Simulation summary

Ba$_{3}$N$_{4}$Sn$_{3}$ in No. 1 by DFT (r2SCAN) => density 5.37 g/cm³, energy above competing phases 40 meV/atom, cohesive energy 4.09 eV/atom, states at Fermi level 0.21 per eV per atom
B$_{7}$BrO$_{13}$Pd$_{3}$ in No. 146 by DFT (r2SCAN) => density 4.92 g/cm³, cohesive energy 5.88 eV/atom
YCo2Cu3 in Cmmm by DFT-PBEsol => density 8.05 g/cm³, energy above competing phases 60 meV/atom, states at Fermi level 0.65 per eV per atom
Mn$_{3}$O$_{8}$Re in No. 164 by DFT (r2SCAN) => density 6.41 g/cm³
C$_{2}$Hf$_{2}$NTa in No. 164 by DFT (r2SCAN) => density 13.61 g/cm³, energy above competing phases 14 meV/atom, cohesive energy 8.06 eV/atom, states at Fermi level 0.26 per eV per atom
HfSc$_{2}$Si in No. 12 by DFT (r2SCAN) => density 5.81 g/cm³, energy above competing phases 98 meV/atom, cohesive energy 5.24 eV/atom, states at Fermi level 0.69 per eV per atom
As$_{4}$Ba$_{3}$W in No. 114 by DFT (r2SCAN) => density 5.72 g/cm³, cohesive energy 4.13 eV/atom
Mn$_{4}$Si$_{3}$ in No. 162 by DFT (r2SCAN) => density 5.81 g/cm³, energy above competing phases 85 meV/atom, cohesive energy 4.12 eV/atom, states at Fermi level 0.43 per eV per atom
MnO$_{5}$ScTh in No. 2 by r2SCAN+U => density 6.96 g/cm³
Co$_{2}$GaMn$_{3}$ in No. 65 by DFT (r2SCAN) => density 7.79 g/cm³, energy above competing phases 15 meV/atom, cohesive energy 3.90 eV/atom, states at Fermi level 0.48 per eV per atom
Fe$_{2}$O$_{3}$ in No. 12 by r2SCAN+U+rVV10 => density 4.79 g/cm³, energy above competing phases 106 meV/atom [experiment: Fe2O3 (α (hematite), R-3c): density = 5.26 g/cm³]
Mg2Sc2Te5 in P-1 by DFT (r2SCAN) => density 4.95 g/cm³, energy above competing phases 44 meV/atom, cohesive energy 3.77 eV/atom
CsCl-type HfOs by DFT (r2SCAN) => density 17.93 g/cm³, energy above competing phases -236 meV/atom, cohesive energy 8.01 eV/atom, states at Fermi level 0.13 per eV per atom
CoO(CO2)F in P-1 by r2SCAN+U+rVV10 => density 3.20 g/cm³, energy above competing phases 164 meV/atom
Cr$_{2}$SSe in No. 187 by DFT (r2SCAN) => density 5.15 g/cm³, energy above competing phases 47 meV/atom, cohesive energy 3.88 eV/atom, states at Fermi level 0.38 per eV per atom
Cu$_{3}$Li$_{7}$Na$_{4}$SnTe$_{9}$ in No. 20 by HSEsol => density 4.60 g/cm³, energy above competing phases 56 meV/atom